Calculated properties

monoclinic ZrO2 [P21/c], Ga on Zr's site next to Ga on Zr's site, charge -1, spin 1/2, about C1 symmetry, nucleus: O with 1 Ga at 1.98 Å and 1 Zr at 2.20 Å, with the most spin / PBEsol on HSE06 geometries (remark: this charge is never the stable one) / isotropic ¹⁷O hyperfine constant A_iso: -28.7 MHz / axial component of the ¹⁷O hyperfine tensor, (A∥ − A_iso)/2: -93.5 MHz / ¹⁷O C_Q: -9.70 MHz / Voronoi spin population of the atom: 0.631 electrons
HfZrO4 [Pc], Ga on Hf's site next to W on Hf's site, polar orthorhombic phase, Hf and Zr in alternate (001) planes, charge 0, spin 1/2, about C1 symmetry, nucleus: O with 1 Ga at 2.07 Å, 2 Zr at 2.17 to 2.32 Å and 1 W at 2.21 Å, 2.21 Å from the atom with the most spin / DD-PBE0 on HSE06 geometries / isotropic ¹⁷O hyperfine constant A_iso: -1.44 MHz / axial component of the ¹⁷O hyperfine tensor, (A∥ − A_iso)/2: -4.06 MHz / ¹⁷O C_Q: -1.91 MHz / Voronoi spin population of the atom: 0.029 electrons